DFT results

Within ωB97M-V/SMD//B3LYP-D4, Si(GeH3)(OH)2–GeH3 + H2O (aqueous Si–Ge cleavage assisted by NH3, SiGe cluster model) (3 further explicit waters, etchant at 1 mol/L, associative path) (remark: this method missed its lab check; the change with temperature is unreliable; ωB97M-V's barriers for Ge and SiGe are far above those from measured etch rates) is found to have a Gibbs free energy of activation ΔG‡ at 80 °C for the greatest climb from the reactants or any previously reached minimum of 67.9 kJ mol⁻¹ and a log10 of the reaction rate per bond in 1/s from the Eyring equation at 80 °C with 1 M etchant of 2.8.
Within ωB97M-V/SMD//B3LYP-D4, the aqueous oxidation of the Si-Si bond of Si(GeH3)(SiH3)(OH)-SiH3 (a cluster model of SiGe) by HO2⁻ (3 further explicit waters, etchant at 1 mol/L, multistep oxidation) (remark: this method missed its lab check; the change with temperature is unreliable) is found to have a Gibbs free energy of activation ΔG‡ at 80 °C for the greatest climb from the reactants or any previously reached minimum of 33.6 kJ mol⁻¹ and a log10 of the reaction rate per bond in 1/s from the Eyring equation at 80 °C with 1 M etchant of 7.9.
Within ωB97M-V/SMD//B3LYP-D4, the aqueous cleavage of the Si-O bond of Si(OH)3-OPO(OH)2 (a cluster model of phosphosilicate glass) by F⁻ (3 further explicit waters, etchant at 1 mol/L, associative path) (remark: this method missed its lab check; the change with temperature is unreliable) is found to have a Gibbs free energy of activation ΔG‡ at 80 °C for the greatest climb from the reactants or any previously reached minimum of 29.0 kJ mol⁻¹ and a log10 of the reaction rate per bond in 1/s from the Eyring equation at 80 °C with 1 M etchant of 8.6.
Within ωB97M-V/SMD//B3LYP-D4, the breaking of the Si-N bond by F⁻(aq) in silicon nitride modeled as the cluster SiF3-NH2 (3 further explicit waters, etchant at 1 mol/L, associative path) (remark: this method missed its lab check; the change with temperature is unreliable; rough, as its top isn't a saddle; ωB97M-V's Si-N barriers are far below those from measured etch rates) is found to have a Gibbs free energy of activation ΔG‡ at 80 °C for the greatest climb from the reactants or any previously reached minimum of 49.5 kJ mol⁻¹ and a log10 of the reaction rate per bond in 1/s from the Eyring equation at 80 °C with 1 M etchant of 5.5.
the aqueous cleavage of the Ge-H bond of Ge(GeH3)2(SiH3)-H (a cluster model of SiGe) by HF (3 further explicit waters, etchant at 1 mol/L, direct path with no adduct) was studied in ωB97M-V/SMD//B3LYP-D4 (remark: this method missed its lab check; the change with temperature is unreliable; ωB97M-V's barriers for Ge and SiGe are far above those from measured etch rates), where its Gibbs free energy of activation ΔG‡ at 80 °C for the greatest climb from the reactants or any previously reached minimum equals 156.1 kJ mol⁻¹ and its log10 of the reaction rate per bond in 1/s from the Eyring equation at 80 °C with 1 M etchant equals -10.2.
Within ωB97M-V/SMD//B3LYP-D4, Si–Ge oxidation by HO2⁻(aq) in SiGe modeled as the SiH2(GeH3)-GeH3 cluster (3 further explicit waters, etchant at 1 mol/L, multistep oxidation) (remark: this method missed its lab check; the change with temperature is unreliable; ωB97M-V's barriers for Ge and SiGe are far above those from measured etch rates) is found to have a Gibbs free energy of activation ΔG‡ at 80 °C for the greatest climb from the reactants or any previously reached minimum of 66.6 kJ mol⁻¹ and a log10 of the reaction rate per bond in 1/s from the Eyring equation at 80 °C with 1 M etchant of 3.0.
Within ωB97M-V/SMD//B3LYP-D4, the aqueous cleavage of the Si-O bond of Si(OH)3-OSi(OH)3 (a cluster model of SiO2) by water (helped by NH4⁺) (3 further explicit waters, etchant at 1 mol/L, associative path) (remark: this method missed its lab check; the change with temperature is unreliable) is found to have a Gibbs free energy of activation ΔG‡ at 80 °C for the greatest climb from the reactants or any previously reached minimum of 97.4 kJ mol⁻¹ and a log10 of the reaction rate per bond in 1/s from the Eyring equation at 80 °C with 1 M etchant of -1.5.
the aqueous wet-etch step in which water, with help from H3PO4, breaks the Si-O bond of the low-k OSG model Si(CH3)(OH)2-OSiH3 (3 further explicit waters, etchant at 1 mol/L, associative path) was studied in ωB97M-V/SMD//B3LYP-D4 (remark: this method missed its lab check; the change with temperature is unreliable), where its Gibbs free energy of activation ΔG‡ at 80 °C for the greatest climb from the reactants or any previously reached minimum equals 104.6 kJ mol⁻¹, its log10 of the reaction rate per bond in 1/s from the Eyring equation at 80 °C with 1 M etchant equals -2.6, its Gibbs free energy of activation ΔG‡ at 160 °C for the greatest climb from the reactants or any previously reached minimum equals 119.6 kJ mol⁻¹ and its log10 of the reaction rate per bond in 1/s from the Eyring equation at 160 °C with 1 M etchant equals -1.5.
HF attack in aqueous solution that breaks the Si–Si bond of Si(OH)F-Si on a (100)-type edge of a ten-atom silicon cage passivated with hydrogen (3 further explicit waters, etchant at 1 mol/L, associative path) was studied in ωB97M-V/SMD//B3LYP-D4 (remark: this method missed its lab check; the change with temperature is unreliable), where its Gibbs free energy of activation ΔG‡ at 80 °C for the greatest climb from the reactants or any previously reached minimum equals 60.6 kJ mol⁻¹ and its log10 of the reaction rate per bond in 1/s from the Eyring equation at 80 °C with 1 M etchant equals 3.9.
Within ωB97M-V/SMD//B3LYP-D4, the scission of the Si-N bond of Si(NH2)3-NHSiH3 (a Si3N4 model cluster) by OH⁻ in aqueous solution (3 further explicit waters, etchant at 1 mol/L, associative path) (remark: this method missed its lab check; the change with temperature is unreliable; ωB97M-V's Si-N barriers are far below those from measured etch rates) is found to have a Gibbs free energy of activation ΔG‡ at 80 °C for the greatest climb from the reactants or any previously reached minimum of 79.5 kJ mol⁻¹ and a log10 of the reaction rate per bond in 1/s from the Eyring equation at 80 °C with 1 M etchant of 1.1.
the aqueous cleavage of the Ge-H bond of GeH(SiH3)F-H (a cluster model of SiGe) by HF (3 further explicit waters, etchant at 1 mol/L, associative path) was studied in ωB97M-V/SMD//B3LYP-D4 (remark: this method missed its lab check; the change with temperature is unreliable; ωB97M-V's barriers for Ge and SiGe are far above those from measured etch rates), where its Gibbs free energy of activation ΔG‡ at 80 °C for the greatest climb from the reactants or any previously reached minimum equals 134.8 kJ mol⁻¹ and its log10 of the reaction rate per bond in 1/s from the Eyring equation at 80 °C with 1 M etchant equals -7.1.
aqueous-phase scission of the titanium–oxygen bond in Ti(OH)3-OTi(OH)3 (a molecular model for TiO2) by the H2PO4⁻ ion (3 further explicit waters, etchant at 1 mol/L, a path on which the metal first binds the new group) was studied in ωB97M-V/SMD//B3LYP-D4 (remark: this method missed its lab check; the change with temperature is unreliable; the metal has fewer neighbors than in many solids, so may react far more easily than its film; the metal may hold too few waters; ωB97M-V's barriers on metals are below measured ones; forms with a further bridge, which can be much lower, were left out), where its Gibbs free energy of activation ΔG‡ at 80 °C for the greatest climb from the reactants or any previously reached minimum equals 61.5 kJ mol⁻¹, its log10 of the reaction rate per bond in 1/s from the Eyring equation at 80 °C with 1 M etchant equals 3.8, its Gibbs free energy of activation ΔG‡ at 160 °C for the greatest climb from the reactants or any previously reached minimum equals 63.5 kJ mol⁻¹ and its log10 of the reaction rate per bond in 1/s from the Eyring equation at 160 °C with 1 M etchant equals 5.3.
Within ωB97M-V/SMD//B3LYP-D4, HF-induced splitting of Ge(SiH3)F2-SiH3 (SiGe model cluster) at its Ge–Si bond under aqueous conditions (3 further explicit waters, etchant at 1 mol/L, direct path with no adduct) (remark: this method missed its lab check; the change with temperature is unreliable; ωB97M-V's barriers for Ge and SiGe are far above those from measured etch rates) is found to have a Gibbs free energy of activation ΔG‡ at 80 °C for the greatest climb from the reactants or any previously reached minimum of 170.2 kJ mol⁻¹ and a log10 of the reaction rate per bond in 1/s from the Eyring equation at 80 °C with 1 M etchant of -12.3.
Within ωB97M-V/SMD//B3LYP-D4, the aqueous cleavage of the Si-O bond of Si(OPO(OH)2)(OSiH3)2-OSiH3 (a cluster model of SiO2) by F⁻ (3 further explicit waters, etchant at 1 mol/L, associative path) (remark: this method missed its lab check; the change with temperature is unreliable) is found to have a Gibbs free energy of activation ΔG‡ at 80 °C for the greatest climb from the reactants or any previously reached minimum of 24.6 kJ mol⁻¹ and a log10 of the reaction rate per bond in 1/s from the Eyring equation at 80 °C with 1 M etchant of 9.2.
the aqueous cleavage of the Si-Br bond of SiH3-Br by HF2⁻ (3 further explicit waters, etchant at 1 mol/L, associative path) was studied in ωB97M-V/SMD//B3LYP-D4 (remark: this method missed its lab check; the change with temperature is unreliable; rough, as its top isn't a saddle), where its Gibbs free energy of activation ΔG‡ at 80 °C for the greatest climb from the reactants or any previously reached minimum equals 36.1 kJ mol⁻¹ and its log10 of the reaction rate per bond in 1/s from the Eyring equation at 80 °C with 1 M etchant equals 7.5.
Si–O bond cleavage in SiF3-OSi(OH)3 (SiO2 cluster model) by HF2⁻ and NH4⁺ in aqueous solution (3 further explicit waters, etchant at 1 mol/L, its parts already together, associative path) was studied in ωB97M-V/SMD//B3LYP-D4 (remark: this method missed its lab check; the change with temperature is unreliable), where its Gibbs free energy of activation ΔG‡ at 80 °C for the greatest climb from the reactants or any previously reached minimum equals 25.1 kJ mol⁻¹ and its per-bond log10 TST rate (rate in s⁻¹) for 1 M preassociated etchant at T = 80 °C equals 9.1.
aqueous-phase scission of the silicon–nitrogen bond in Si(CH2SiH3)(OH)2-NHSiH3 (a molecular model for SiCN) by the HF2⁻ ion (3 further explicit waters, etchant at 1 mol/L, associative path) was studied in ωB97M-V/SMD//B3LYP-D4 (remark: this method missed its lab check; the change with temperature is unreliable; ωB97M-V's Si-N barriers are far below those from measured etch rates), where its Gibbs free energy of activation ΔG‡ at 80 °C for the greatest climb from the reactants or any previously reached minimum equals 75.2 kJ mol⁻¹ and its log10 of the reaction rate per bond in 1/s from the Eyring equation at 80 °C with 1 M etchant equals 1.7.
Within ωB97M-V/SMD//B3LYP-D4, the aqueous cleavage of the Sn-O bond of Sn(OH)2F-OSn(OH)3 (a cluster model of SnO2) by HF (3 further explicit waters, etchant at 1 mol/L, a path on which the metal first binds the new group) (remark: this method missed its lab check; the change with temperature is unreliable; rough, as its top isn't a saddle; the metal has fewer neighbors than in many solids, so may react far more easily than its film; the metal may hold too few waters; ωB97M-V's barriers on metals are below measured ones; forms with a further bridge, which can be much lower, were left out) is found to have a Gibbs free energy of activation ΔG‡ at 80 °C for the greatest climb from the reactants or any previously reached minimum of 60.9 kJ mol⁻¹ and a log10 of the reaction rate per bond in 1/s from the Eyring equation at 80 °C with 1 M etchant of 3.9.
Within ωB97M-V/SMD//B3LYP-D4, the aqueous cleavage of the Si-H bond of Si(SiH3)3-H (a cluster model of silicon) by water (helped by ethylenediamine) (3 further explicit waters, etchant at 1 mol/L, associative path) (remark: this method missed its lab check; the change with temperature is unreliable) is found to have a Gibbs free energy of activation ΔG‡ at 80 °C for the greatest climb from the reactants or any previously reached minimum of 100.6 kJ mol⁻¹ and a log10 of the reaction rate per bond in 1/s from the Eyring equation at 80 °C with 1 M etchant of -2.0.
the aqueous cleavage of the Si-O bond of Si(OH)3-OH by H2PO4⁻ (3 further explicit waters, etchant at 1 mol/L, associative path) was studied in ωB97M-V/SMD//B3LYP-D4 (remark: this method missed its lab check; the change with temperature is unreliable), where its Gibbs free energy of activation ΔG‡ at 80 °C for the greatest climb from the reactants or any previously reached minimum equals 68.7 kJ mol⁻¹, its log10 of the reaction rate per bond in 1/s from the Eyring equation at 80 °C with 1 M etchant equals 2.7, its Gibbs free energy of activation ΔG‡ at 160 °C for the greatest climb from the reactants or any previously reached minimum equals 83.5 kJ mol⁻¹ and its log10 of the reaction rate per bond in 1/s from the Eyring equation at 160 °C with 1 M etchant equals 2.9.
Within ωB97M-V/SMD//B3LYP-D4, the aqueous cleavage of the Si-Si bond of Si(OH)3-SiH3 (a cluster model of silicon) by HCl (3 further explicit waters, etchant at 1 mol/L, its parts already together, direct path with no adduct) (remark: this method missed its lab check; the change with temperature is unreliable) is found to have a Gibbs free energy of activation ΔG‡ at 80 °C for the greatest climb from the reactants or any previously reached minimum of 129.5 kJ mol⁻¹ and a per-bond log10 TST rate (rate in s⁻¹) for 1 M preassociated etchant at T = 80 °C of -6.3.
the aqueous oxidation of the Si-H bond of Si-H at a corner of a ten-atom cage cut from silicon and capped with H, as on a (111) face (a cluster model of silicon) by HO2⁻ (3 further explicit waters, etchant at 1 mol/L, multistep oxidation) was studied in ωB97M-V/SMD//B3LYP-D4 (remark: this method missed its lab check; the change with temperature is unreliable; probably too high, as this functional overestimates saddles with a long O-O bond), where its Gibbs free energy of activation ΔG‡ at 80 °C for the greatest climb from the reactants or any previously reached minimum equals 96.4 kJ mol⁻¹ and its log10 of the reaction rate per bond in 1/s from the Eyring equation at 80 °C with 1 M etchant equals -1.4.
the aqueous cleavage of the Si-Cl bond of Si(SiH3)3-Cl (a cluster model of silicon after a halogen's etch) by H3PO4 (3 further explicit waters, etchant at 1 mol/L, associative path) was studied in ωB97M-V/SMD//B3LYP-D4 (remark: this method missed its lab check; the change with temperature is unreliable; rough, as its top isn't a saddle), where its Gibbs free energy of activation ΔG‡ at 80 °C for the greatest climb from the reactants or any previously reached minimum equals 80.7 kJ mol⁻¹, its log10 of the reaction rate per bond in 1/s from the Eyring equation at 80 °C with 1 M etchant equals 0.9, its Gibbs free energy of activation ΔG‡ at 160 °C for the greatest climb from the reactants or any previously reached minimum equals 96.4 kJ mol⁻¹ and its log10 of the reaction rate per bond in 1/s from the Eyring equation at 160 °C with 1 M etchant equals 1.3.
Within ωB97M-V/SMD//B3LYP-D4, the aqueous cleavage of the Ge-H bond of Ge(GeH3)(OH)2-H (a cluster model of germanium) by OH⁻ (3 further explicit waters, etchant at 1 mol/L, associative path) (remark: this method missed its lab check; the change with temperature is unreliable; ωB97M-V's barriers for Ge and SiGe are far above those from measured etch rates) is found to have a Gibbs free energy of activation ΔG‡ at 80 °C for the greatest climb from the reactants or any previously reached minimum of 106.1 kJ mol⁻¹ and a log10 of the reaction rate per bond in 1/s from the Eyring equation at 80 °C with 1 M etchant of -2.8.